crystal; space group; functional; result
PuLiCsBr5; C2/c; r2SCAN+rVV10; "energy above hull 61 meV/atom; cohesive energy 3.58 eV/atom; density 4.41 g/cm³; formation energy with spin-orbit coupling -1.875 eV/atom"
Cd2LuSbO6; R3; r2SCAN; mean electron mass 0.28 m_e